Computed values

r²SCAN with semicore states run on a-InGaZnO4 (cooling rate 3 K/ps), Ga atom (bonded to 4 O at 1.80 to 1.93 Å), defect-free, melt-quenched sample 4 (remark: such values missed their lab check; a learned potential made the glass) finished: ⁷¹Ga NMR quadrupolar coupling parameter C_Q = -16.5 MHz